When a Hf atom (in Br3Hf; bonded to 3 Br, and to Si of the surface) of the adsorbed product of the step Si-H* + HfBr4 → Si-HfBr3* + HBr on hydrogen-passivated Si(100)-2×1 surface with a single H on every dimer atom (adsorption density 0.85 nm⁻²) is calculated with r²SCAN ΔSCF on r²SCAN+rVV10 geometries (remark: its lab check passed, but had no case like this; its calibration, in a metal, may not carry over; the product may have lower forms; less sure, as electrons probably drifted into a level that the hole pulls down; less sure for a transition metal in a compound), the core-level Hf 4f7/2 binding energy (from the vacuum level of the adsorbate-free surface, calibrated to one measured line) is 21.55 eV.
When a C atom (bonded to 3 H and O) of intact adsorbed MeOH on bare monoclinic ZrO2(-111) (coverage 0.75 per nm²) is calculated with PBEsol ΔSCF on r²SCAN+rVV10 geometries (remark: its lab check passed, but had no case like this), the core-level C 1s binding energy (from the vacuum level of the adsorbate-free surface, calibrated to one measured line) is 291.62 eV.
We ran r²SCAN+rVV10 on CO adsorbed on amorphous SiO2 with 2.1 OSiMe3 and 2.1 OH per nm² (coverage 0.69 per nm², reacted: C2H3O (with CH3 from the surface, on Si)) (remark: not checked against measurements; one small patch, and a learned potential made the glass; the surface is metastable, as it has a lower form; other products may be lower) and found that its reactive adsorption energy from the gas (negative if exothermic) is -0.25 eV.
When monoclinic (P21/c) HfO2 with Ti on 37.5% of the cation sites (stress-free, one quasi-random Hf20Ti12O64 cell) is calculated with r²SCAN+rVV10, the mean static permittivity (at fixed strain) is 23.5, the lowest principal static permittivity (at fixed strain) is 17.2, the middle principal static permittivity (at fixed strain) is 24.0 and the highest principal static permittivity (at fixed strain) is 29.3.
We ran CCSD(T)//ωB97X-D3(BJ) on GaS → Ga + S (gas phase) (remark: not checked against measurements) and found that its bond dissociation energy at 0 K is 3.52 eV.
When gaseous SiH2Br2 (name: dibromosilane) is calculated with r²SCAN-D4//ωB97X-D3(BJ) (remark: this method's mean absolute error is over its lab check's limit; an electronic state is unsure), the vertical ionization energy is 10.31 eV.
We ran r²SCAN on HSE06 geometries on fluorine replacing oxygen in theta-Al2O3 (charge 0, spin 1/2, on the O site with 3 Al at a mean 1.79 Å, about Cs symmetry, nucleus: Al with 1 F at 1.81 Å and 5 O at 1.82 to 2.00 Å, 3.51 Å from the atom with the most spin) (remark: this charge is never the stable one; the isotropic part lacks core polarization) and found that its isotropic ²⁷Al hyperfine coupling a is 42.9 MHz and its axial ²⁷Al hyperfine coupling b (A∥ = a + 2b) is 2.33 MHz.
When the first transition state in the aqueous oxidation of the Si-H bond of Si(AsH2)(SiH3)(OH)-H (a cluster model of silicon with arsenic) by HO2⁻ (3 further explicit waters, etchant at 1 mol/L, multistep oxidation; at this point: Si-O forms) is calculated with B3LYP-D4/C-PCM, the Si-H distance (bond to the leaving group) is 1.511 Å, the magnitude of the imaginary frequency is 79 cm-1, the Si-O distance (forming bond) is 2.319 Å and the angle between the forming bond and the bond to the leaving group is 176 degrees.
We ran RPBE//r²SCAN+rVV10 on the reaction HCl(g) → HCl(surface, split or whole) on β-Si3N4(0001) terminated with 6.0 NH2 and 6.0 NH per nm², at an adsorbed HCl coverage of 0.7 per nm² (periodic surface cell, 1.50 nm² in area) (remark: not checked against measurements) and found that its mean reaction energy (from zero up to this coverage) is -0.48 eV.
We ran scalar-relativistic MP2 on a pair of neutral Mo and Hf atoms in vacuum (lowest-energy state found, with respect to the isolated atoms) (remark: not checked against measurements; lacks spin-orbit coupling, which matters here; less sure, as one determinant describes the pair poorly; far from CCSD(T), as second order isn't enough) and found that its interaction energy (1.8 Å apart) is -2.769 eV.
When Cu ad-cluster of 5 atoms on W(110) (lowest-energy geometry found, no chemical reaction with the support) is calculated with r²SCAN+rVV10 (remark: this method missed its lab check), the binding energy per atom against isolated adatoms (positive if bound) is 0.24 eV, the energy to detach one atom as an isolated adatom is 0.32 eV, the energy per atom relative to the bulk metal is -0.03 eV, the binding energy per atom against free atoms (positive if bound) is 4.16 eV and the energy to split into adsorbed clusters of 3 and 2 atoms is 0.47 eV.
We ran RPBE//rev-vdW-DF2 on the decomposition of surface-bound N2 to 2 surface-bound nitrogen atoms on Mo(110) already carrying 10.7 F per nm² (slab area 1.12 × 10⁻¹⁴ cm² per cell) (remark: the layer has a lower arrangement that the search missed; the layer rearranges into a higher form than its reference, and a lower one may exist) and found that its energy of the transition state less that on the clean surface, both relative to the gas is 0.79 eV.